Simulation summary

| Formula | Method | Remark | log10 of the forward rate coefficient in s⁻¹ at 200 °C | log10 of the forward rate coefficient in s⁻¹ at 300 °C | log10 of the forward rate coefficient in s⁻¹ at 400 °C |
|---|---|---|---|---|---|
| elementary step cyclo[CH2CH2CH2CH2CHCH]* ⟶ cyclo[CH2CH2CH2CHCHCH]* + H* on the Ru/Si-terminated (110) facet of RuSi in the CsCl structure | harmonic transition-state theory on RPBE//rev-vdW-DF2 | the reactant is unbound in this method, so this means little | 2.7 | 4.4 | 5.7 |